compound & system & functional & remark & energy of the most energetic O recoil in the target [eV] & energy of the most energetic Hf recoil in the target [eV] & energy of the most energetic H recoil in the target [eV] & energy of the most energetic F recoil in the target [eV] \\
\hline
hydroxylated monoclinic HfO2(001), with 7.6 bridging OH per nm², after adding 7.6 HF per nm² & one impact of a neutral 25 eV Ar atom, incident along the normal, aimed at a point 0.1 Å from the highest Hf atom, on a line that passes 0.70 Å from F at the top and 1.99 Å from H at the top, slab at 0 K & r2SCAN molecular dynamics & the total energy wasn't well conserved; one trajectory, not a mean & 2.45 & 1.23 & 0.84 & 10.58 \\